Computed values

compound	space group	case	method	result
Zr5Sn2N3	R-3m, No. 166	-	r²SCAN+rVV10	density ρ 7.62 g cm⁻³; ΔE vs. competing phases 41 meV per atom; E_coh 6.55 eV/atom; density of states at the Fermi level 0.33 per eV per atom
Cu2TiGa	Fm-3m, No. 225	-	r2SCAN	r2SCAN resistivity of a square wire of width 8 nm at 300 K 28.2 μΩ cm
YSbO4	P2/c	-	HSE06	average volume per atom 12.7 Å³/atom
CaCuO2	Cmcm, No. 63	-	rev-vdW-DF2	density ρ 4.48 g cm⁻³; density of states at the Fermi level 0.176 per eV per atom
Mg2V3CN4	R-3m, No. 166	-	r2SCAN	density ρ 4.91 g cm⁻³; ΔE vs. competing phases 42 meV per atom; E_coh 5.47 eV/atom; density of states at the Fermi level 0.31 per eV per atom
K2LuScS4	P2/c, No. 13	-	a calculation of effective masses (r²SCAN on HSE06's structure, without spin-orbit coupling)	average effective mass of holes 0.79 m₀; DOS effective mass of electrons mde 1.44 m₀; lightest principal electron mass 0.58 m₀; maximum directional electron effective mass 1.05 m₀; energy of the next band above the CBM at the same k-point, relative to the CBM 0.72 eV; DOS effective mass md* for holes 1.59 m₀
TiIrGa	Pnma, No. 62	-	PBE	average volume per atom 15.9 Å³/atom
KNaTeO4	Pmc2_1, No. 26	-	r2SCAN	static dielectric constant ε0 8.9
NiBeAs	F-43m	element: Be	a learned potential, harmonic, on a structure that the potential relaxed and DFT didn't	minimum optical mode frequency at Γ from a machine-learning force field (MLFF, imaginary modes negative) 236 cm-1; MLIP highest zone-center phonon frequency without the non-analytical correction 319 cm-1; phonon ω_min over cell-doubling q (ML potential, < 0 if imaginary) 59 cm-1; frequency of the most unstable phonon mode with a machine-learned interatomic potential (negative, or 0 if all modes are stable) 0 cm-1; highest phonon wavenumber calculated with a machine-learning force field 377 cm-1; MLIP-predicted mean phonon wavenumber 237 cm-1
CaGa	Cmcm, No. 63	-	r2SCAN	current spin polarisation (positive for majority spin) 0.0 %; minimum plasma frequency over all directions 2.37 eV; maximum directional plasma frequency ωp,max 6.15 eV; resistivity scaling figure of merit ρ0 × λ 18.6 10⁻¹⁶ Ω m²; best-axis ρλ product 9.5 10⁻¹⁶ Ω m²; resistivity × electron MFP, worst axis 39.8 10⁻¹⁶ Ω m²
Sr2Pt	Pnma, No. 62	wavelength: 633, thickness: 10	r2SCAN	b* (yellowness/blueness) 19; chroma √(a*² + b*²) 20; fraction of incident solar radiation absorbed by a flat surface 49 %; luminous transmittance in daylight (10 nm film) 46 %; photon-energy span of the hyperbolic band 0.00 eV; difference in reflectivity between polarization directions at a wavelength of 633 nm 11 points
MgPdZnGe	F-43m, No. 216	-	a learned potential, which relaxed it where DFT didn't	MLIP-optimized volume 15.59 Å³/atom; formation energy (MLIP relaxation, no DFT) -0.247 eV/atom; energy above hull after MLIP-only relaxation 209 meV per atom
β-BaZn2P2	-	-	HSE06	calculated Eg^dir 1.00 eV
La4As3	I-43d, No. 220	-	a learned potential, quasi-harmonic to first order, on a structure that the potential relaxed and DFT didn't	linear thermal expansion coefficient αc at 300 K calculated with a machine learning interatomic potential 11.5 ppm/K
1T-ZrTe2	P-3m1	-	r2SCAN	photon-energy span of the hyperbolic band 0.00 eV; chroma √(a*² + b*²) 22; lightness index L* 65; redness (a*) 14; b* (yellowness/blueness) 17; fraction of incident solar radiation absorbed by a flat surface 58 %
NaY(IO3)4	Cc	-	r²SCAN+rVV10	static dielectric constant ε0 11.6